Calculated properties

U₃Ir₃Sb₄ (I-43d, No. 220), face: (1 0 0) | r2SCAN, with faces that PET-OMat relaxed and DFT didn't | nanoparticle formation energy at a size of 5 nm, from slabs relaxed only with a machine-learned interatomic potential -0.496 eV/atom